Q: What does r2SCAN+rVV10 give for CH3NH3InGe2Cl6 (P1)?
A: The net magnetization is 0.0 μB/atom.

Q: What does DFT (r2SCAN) give for Ti2TaSiB2 (Cmcm)?
A: The net magnetization is 0.0 μB/atom.

Task: estimate the r2SCANh result for InAlN2 (Pmc21).
Answer: net magnetization 0.0 μB/atom

Task: estimate the r2SCAN0 result for Ba₂₄HgZr₅O₃₆ (P-3).
Answer: net magnetization 0.0 μB/atom

Task: estimate the r2SCAN+rVV10 result for RbIn3Mo12Se5S7 (Pm).
Answer: net magnetization 0.0 μB/atom

Task: estimate the DFT (r2SCAN) result for RbSc2Hf5N8 (P-3m1).
Answer: net magnetization 0.0 μB/atom

Task: estimate the r2SCAN+rVV10 result for InHf₃S₆ (P-31m).
Answer: net magnetization 0.0 μB/atom

Task: estimate the DFT (r2SCAN) result for Si₂₇As₄ (I-43m).
Answer: net magnetization 0.0 μB/atom

Task: estimate the DFT (r2SCAN) result for RhIr₂ (P6₃/mmc).
Answer: net magnetization 0.0 μB/atom

Task: estimate the DFT (r2SCAN) result for BaCaZn₂Ga₂O₇ (Pna2₁).
Answer: net magnetization 0.0 μB/atom

Task: estimate the HSE06+D3 result for W2PO8F (C2).
Answer: net magnetization 0.0 μB/atom

Task: estimate the r2SCAN+rVV10 result for NH₄Cd₂F₅ (Pmmn).
Answer: net magnetization 0.0 μB/atom

Task: estimate the DFT (r2SCAN) result for In2Nb4N3 (P-6m2).
Answer: net magnetization 0.0 μB/atom

Q: What does DFT (r2SCAN) give for BaSrAlNbO₆ (F-43m)?
A: The net magnetization is 0.0 μB/atom.

Task: estimate the HSE06+D3 result for KW₂O₄F₅ (P2/c).
Answer: net magnetization 0.0 μB/atom

Task: estimate the r2SCANh result for InSiO3 (C2/c).
Answer: net magnetization 0.0 μB/atom

Task: estimate the DFT (r2SCAN) result for Tl₂AlF₅ (P4/mmm).
Answer: net magnetization 0.0 μB/atom

Q: What does HSEsol give for zinc tetracyanonickelate (P4₂/mcm)?
A: The net magnetization is 0.0 μB/atom.

Q: What does r2SCAN+U give for Sr2CeIrO6 (P21/c)?
A: The net magnetization is 0.1 μB/atom.

Task: estimate the DFT (r2SCAN) result for CsBa₂Mo₂ReO₁₂ (C2/c).
Answer: net magnetization 0.0 μB/atom

Q: What does r2SCAN+rVV10 give for Y₄Si₉ (P1)?
A: The net magnetization is 0.0 μB/atom.

Q: What does DFT (r2SCAN) give for CsB₄O₆ (R-3c)?
A: The net magnetization is 0.0 μB/atom.

Q: What does r2SCAN+rVV10 give for half-Heusler ScNiSb?
A: The net magnetization is 0.0 μB/atom.

Q: What does HSEsol give for BaRu(SO₄)₂ (C2/m)?
A: The net magnetization is 0.0 μB/atom.